Formula	Space group	System	Functional	Result
LuCuFeO4	Cm	pair: Cu Fe	a learned potential, in random cells that it relaxed and DFT didn't	energy of atomic ordering from a machine-learning force field (MLFF) -39 meV per atom
LiMnTiBr6	P312, #149	-	r²SCAN+U+rVV10	D_calc 4.21 g/cm3; energy above the convex hull of competing phases 27 meV per atom